DFT results

Q: What does r2SCAN+rVV10 shifted to the HSE06 gap give for Cu3I3P4S3 (Pnma, orthorhombic)?
A: The refractive index for 589 nm light polarised parallel to the a-axis is 2.66, the b-axis refractive index at 589 nm is 2.67 and the RI at 589 nm (along c) is 2.49.

Task: estimate the r2SCAN shifted to the HSE06 gap result for AgBiP2O7 (P21/c).
Answer: n at 589 nm along the indicatrix axis 52° from the crystallographic c axis 1.84, b-axis refractive index at 589 nm 1.84 and index of refraction at 30° to the a-axis for a wavelength of 589 nm 1.86